Calculated properties

| crystal | space group | system | method | density of states within about 0.4 eV of the Fermi level [states/eV per atom] | spin polarisation near the Fermi level [%] | net spin moment of the cell [μB] | largest spin moment on one atom [μB] |
|---|---|---|---|---|---|---|---|
| MoVS2Se2 | P3m1 | Sb substituting for Se (next to 3 Mo), 1 in 8 | LDA | 0.516 | -12.33 | 2.507 | 0.731 |